Calculated properties

Calculations on Mo3RhAl4 (space group Cmmm) with r2SCAN yield a crystal density of 7.044 g/cm3, a mean distance to the closest neighbouring atom of 2.606 Å, a lattice parameter a of 6.730 Å, a b-axis lattice constant of 8.275 Å, a c of 4.221 Å and a ⟨d_NN⟩ (Mo site, 8-fold coordination) of 2.706 Å.
Calculations on Ga₃AlPN₃ (space group Pm) with r2SCAN yield a crystal density of 4.919 g/cm3, a mean distance to the closest neighbouring atom of 1.985 Å, a lattice parameter a of 4.649 Å, a b-axis lattice constant of 3.325 Å, a c of 6.751 Å and an interaxial angle β in the conventional cell of 90.52 degrees.
Calculations on Mn2WSi (space group Ama2) with PBEsol yield a crystal density of 11.09 g/cm3, a mean distance to the closest neighbouring atom of 2.330 Å, a lattice parameter a of 4.549 Å, a b-axis lattice constant of 6.490 Å, a c of 6.528 Å and a mean interatomic distance between manganese and its 14 nearest neighbouring atoms of 2.664 Å.
With r2SCAN, we obtain for rock-salt indium monoselenide (space group Fm3̄m) (+1% uniaxial strain along [001]) a crystal density of 6.377 g/cm3, a mean distance to the closest neighbouring atom of 2.919 Å, a shortest In–neighbor distance in the first coordination shell of 2.919 Å, a distance from indium to the furthest atom in its first coordination sphere of 2.961 Å and a strain averaged over the two transverse directions of -0.419 %. As measured, unstrained InSe (phase not stated) has a density of 5.55 g/cm³.
Calculations on NaGaGe (space group P63/mmc) with HSE06 yield a crystal density of 3.830 g/cm3, a mean distance to the closest neighbouring atom of 2.737 Å, a lattice parameter a of 4.184 Å, a c of 9.456 Å and a ⟨d_NN⟩ (Na site, 12-fold coordination) of 3.380 Å.
Calculations on Cs₃Rb₃ZnHg₂Te₃ (space group Imm2) with r2SCAN yield a crystal density of 4.855 g/cm3, a mean distance to the closest neighbouring atom of 3.816 Å, a lattice parameter a of 6.236 Å, a b-axis lattice constant of 18.71 Å, a c of 8.821 Å and a mean interatomic distance between mercury and its 8 nearest neighbouring atoms of 3.820 Å.
With PBEsol, we obtain for TaRh (space group Pmma) a crystal density of 15.23 g/cm3, a mean distance to the closest neighbouring atom of 2.729 Å, a lattice parameter a of 4.562 Å, a b-axis lattice constant of 2.810 Å, a c of 4.828 Å and a ⟨d_NN⟩ (Ta site, 12-fold coordination) of 2.808 Å.
Calculations on InB3AsSb3 (space group P3m1) with r2SCAN yield a crystal density of 5.812 g/cm3, a mean distance to the closest neighbouring atom of 2.274 Å, a lattice parameter a of 3.501 Å, a c of 15.81 Å and a ⟨d_NN⟩ (B site, 4-fold coordination) of 2.192 Å.
Calculations on ordered Al₀.₅In₁.₅SSe₂ (space group Cm) with HSE06 yield a crystal density of 3.838 g/cm3, a mean distance to the closest neighbouring atom of 2.395 Å, a lattice parameter a of 13.65 Å, a b-axis lattice constant of 7.483 Å, a c of 7.261 Å and an interaxial angle β in the conventional cell of 118.8 degrees.
With r2SCAN, we obtain for HfTi2SnC4 (space group P3m1) a crystal density of 6.376 g/cm3, a mean distance to the closest neighbouring atom of 2.074 Å, a lattice parameter a of 3.526 Å, a c of 10.67 Å and a ⟨d_NN⟩ (Sn site, 4-fold coordination) of 2.168 Å.
With r2SCAN, we obtain for magnesium azide (space group Fddd) a crystal density of 1.496 g/cm3, a mean distance to the closest neighbouring atom of 1.287 Å, a lattice parameter a of 6.655 Å, a b-axis lattice constant of 9.234 Å and a mean interatomic distance between magnesium and its 8 nearest neighbouring atoms of 2.532 Å.
With r2SCAN, we obtain for RhNiCu₂ (space group Fm3̄m) a crystal density of 10.01 g/cm3, a mean distance to the closest neighbouring atom of 2.496 Å, a lattice parameter a of 5.764 Å and a ⟨d_NN⟩ (Cu site, 8-fold coordination) of 2.496 Å.
Calculations on TiAuZnIn (space group F-43m) with r2SCAN yield a crystal density of 10.13 g/cm3, a mean distance to the closest neighbouring atom of 2.829 Å, a lattice parameter a of 6.533 Å and a ⟨d_NN⟩ (Ti site, 8-fold coordination) of 2.829 Å.
With PBEsol, we obtain for lead metaniobate (space group C2/m) a crystal density of 6.141 g/cm3, a mean distance to the closest neighbouring atom of 1.941 Å, a lattice parameter a of 9.993 Å, a b-axis lattice constant of 3.848 Å, a c of 7.541 Å and an interaxial angle β in the conventional cell of 114.2 degrees. Measurements on PbNb2O6 (phase not stated) find a density of 6.6 g/cm³ (298 K).
Calculations on Ta5Al (space group Cmmm) with r2SCAN yield a crystal density of 14.62 g/cm3, a mean distance to the closest neighbouring atom of 2.815 Å, a lattice parameter a of 4.520 Å, a b-axis lattice constant of 13.62 Å, a c of 3.439 Å and an average distance from the Ta site to its first coordination shell of 3.009 Å.
Calculations on zinc-blende magnesium selenide (+2% biaxial strain in the (110) plane) with r2SCAN yield a crystal density of 3.200 g/cm3, a mean distance to the closest neighbouring atom of 2.583 Å, a shortest Se–neighbor distance in the first coordination shell of 2.583 Å, a distance from selenium to the furthest atom in its first coordination sphere of 2.602 Å and a (110) out-of-plane strain of -1.631 %. In experiments on unstrained MgSe (rock salt, Fm-3m), the density is 4.21 g/cm³.
With r2SCAN, we obtain for CsAlTe₂ (space group I4/mcm) a crystal density of 4.530 g/cm3, a mean distance to the closest neighbouring atom of 2.891 Å, a lattice parameter a of 9.223 Å, a c of 7.155 Å and a ⟨d_NN⟩ (Cs site, 10-fold coordination) of 3.864 Å.
Calculations on SrCdSn₂P₄ (space group I4̄) with r2SCAN yield a crystal density of 4.154 g/cm3, a mean distance to the closest neighbouring atom of 2.579 Å, a lattice parameter a of 6.462 Å, a c of 10.75 Å and a ⟨d_NN⟩ (Sr site, 4-fold coordination) of 2.933 Å.
With r2SCAN, we obtain for ZrSiC₂ (space group Pmn2₁) a crystal density of 5.056 g/cm3, a mean distance to the closest neighbouring atom of 1.956 Å, a lattice parameter a of 3.324 Å, a b-axis lattice constant of 7.988 Å, a c of 3.546 Å and a ⟨d_NN⟩ (Zr site, 4-fold coordination) of 2.325 Å.
Calculations on titanium dioxide (space group R3m) with r2SCAN+D3(BJ) yield a crystal density of 3.925 g/cm3, a mean distance to the closest neighbouring atom of 1.992 Å, a lattice parameter a of 2.859 Å, a c of 14.31 Å and a ⟨d_NN⟩ (Ti site, 6-fold coordination) of 1.992 Å. As measured, TiO2 (rutile, P42/mnm) has a density of 4.2 g/cm³ (specific gravity).
With r2SCAN, we obtain for HfAgZn2 (space group F-43m) a crystal density of 10.48 g/cm3, a mean distance to the closest neighbouring atom of 2.779 Å, a lattice parameter a of 6.418 Å and a ⟨d_NN⟩ (Ag site, 8-fold coordination) of 2.779 Å.
Calculations on Pt2Cd2SSe3 (space group R3m) with r2SCAN yield a crystal density of 9.268 g/cm3, a mean distance to the closest neighbouring atom of 2.647 Å, a lattice parameter a of 3.857 Å, a c of 36.87 Å and a ⟨d_NN⟩ (Pt site, 6-fold coordination) of 2.602 Å.
Calculations on RbMg4As3 (space group P4/mmm) with r2SCAN yield a crystal density of 3.240 g/cm3, a mean distance to the closest neighbouring atom of 2.782 Å, a lattice parameter a of 4.450 Å, a c of 10.55 Å and an average distance from the As site to its first coordination shell of 2.695 Å.
Calculations on ordered Cd₀.₅Mg₀.₅S (space group P4/mmm) with HSE06 yield a crystal density of 4.368 g/cm3, a mean distance to the closest neighbouring atom of 2.672 Å, a lattice parameter a of 3.778 Å, a c of 5.348 Å and a ⟨d_NN⟩ (Cd site, 6-fold coordination) of 2.672 Å.
With r2SCAN, we obtain for Ba₃Sc₃Ge₂SbO₁₄ (space group P321) a crystal density of 4.798 g/cm3, a mean distance to the closest neighbouring atom of 1.972 Å, a lattice parameter a of 8.760 Å, a c of 5.406 Å and a ⟨d_NN⟩ (Sc site, 4-fold coordination) of 1.996 Å.
With r2SCAN, we obtain for AgAlTe2 (space group P3m1) a crystal density of 5.995 g/cm3, a mean distance to the closest neighbouring atom of 2.762 Å, a lattice parameter a of 4.074 Å, a c of 7.517 Å and an average distance from the Te site to its first coordination shell of 2.834 Å.
Calculations on Pb₄Mg₃Se₂Te₅ (space group R3m) with r2SCAN yield a crystal density of 5.273 g/cm3, a mean distance to the closest neighbouring atom of 2.862 Å, a lattice parameter a of 4.503 Å, a c of 91.34 Å and a ⟨d_NN⟩ (Pb site, 4-fold coordination) of 3.114 Å.
Calculations on NbRuPdCu (space group Pmmm) with r2SCAN yield a crystal density of 10.59 g/cm3, a mean distance to the closest neighbouring atom of 2.610 Å, a lattice parameter a of 3.581 Å, a b-axis lattice constant of 3.799 Å, a c of 4.195 Å and a ⟨d_NN⟩ (Pd site, 12-fold coordination) of 2.732 Å.
With r2SCAN, we obtain for Rb₂TeS₂F₄ (space group C2/m) a crystal density of 3.537 g/cm3, a mean distance to the closest neighbouring atom of 2.262 Å, a b-axis lattice constant of 6.263 Å, a c of 5.344 Å, an interaxial angle β in the conventional cell of 92.19 degrees and an average distance between each S atom and its closest neighbour of 2.279 Å.
Calculations on SrPtAs₂O₈ (space group C2/m) with r2SCAN yield a crystal density of 5.678 g/cm3, a lattice parameter a of 8.046 Å, a b-axis lattice constant of 5.435 Å, a c of 7.515 Å, an interaxial angle β in the conventional cell of 93.72 degrees and a ⟨d_NN⟩ (Sr site, 6-fold coordination) of 2.596 Å.
With r2SCAN, we obtain for AgTaSe3 (space group Cmcm) a crystal density of 8.163 g/cm3, a mean distance to the closest neighbouring atom of 2.619 Å, a lattice parameter a of 3.544 Å, a b-axis lattice constant of 14.70 Å, a c of 8.213 Å and an average distance from the Se site to its first coordination shell of 2.958 Å.
Calculations on CaZn₅S₄Se₂ (space group P3m1) with r2SCAN yield a crystal density of 4.085 g/cm3, a mean distance to the closest neighbouring atom of 2.392 Å, a lattice parameter a of 3.925 Å, a c of 19.90 Å and a ⟨d_NN⟩ (Ca site, 4-fold coordination) of 2.707 Å.